DFT results

Calculations on the (111) surface of orthorhombic Ca3Zr2O7 [Cmcm] with r2SCAN+rVV10 yield a surface energy of 1.32 J/m2.
Calculations on Ca2MgGe2O7 [P-421m] with r2SCAN meta-GGA yield a V/N of 13.7 Å^3/atom.
Calculations on rhombohedral ZnIn4P4S [R3m] with G0W0 with spin-orbit coupling yield a calculated bandgap energy of 1.42 eV.
Calculations on tetragonal Ni5GeAs [P4/mmm] with r2SCAN meta-GGA yield an enthalpy of formation of -0.24 eV per atom.
Calculations on orthorhombic SbSi4Te5 [Immm] with r2SCAN+rVV10 yield a density of 5.72 g cm⁻³, an E_compound − E_competing phases of 339 meV atom⁻¹, an energy of cohesion of 3.22 eV per atom and a D(EF) of 0.32 per eV per atom.
Calculations on tetragonal TlAlSe2 [I4/mcm] with DD-r2SCANH with spin-orbit coupling yield a lowest direct band-to-band transition energy minus band gap in DD-r2SCANH of 0.06 eV.
Calculations on rhombohedral Ta12Al [R-3m] with r2SCAN meta-GGA yield an enthalpy of formation of 0.07 eV per atom.
Calculations on the (0001) surface of PbHgO2 [R-3m] with r2SCAN+rVV10 (remark: a learned potential puts a cut that couldn't be used 0.32 J/m² lower; the crystal distorts in a learned potential) yield an electron affinity (semilocal DFT) of 2.88 eV and an IE (semilocal DFT) of 4.19 eV.